DFT results

Crystal & Space group & Case & Method & Cell volume per atom [A^3/atom] \\
\hline
HgSnTe4Zn2 & I-4, no. 82 & - & PET-OMAD-S (machine-learned potential) & 33 \\
Ag3Pt & Pm-3m, no. 221 & - & PBEsol+SOC & 16 \\
Sc6Sn2N & Fm-3m & - & LAK & 21 \\
Ti4ZnInO2 & P-6m2 & +2.4% biaxial strain in the (10-10) plane & r²SCAN+D3(BJ)-ATM+SOC & 14 \\